r2SCAN with HSE06's shift run on glassy Si₀.₅Al₀.₂₅Y₀.₂₅O₁.₃₈N₀.₂₄ (remark: a learned potential made the glass) finished: calculated optical band gap (Tauc) = 5.68 eV, index of refraction (n) for 633 nm light = 1.735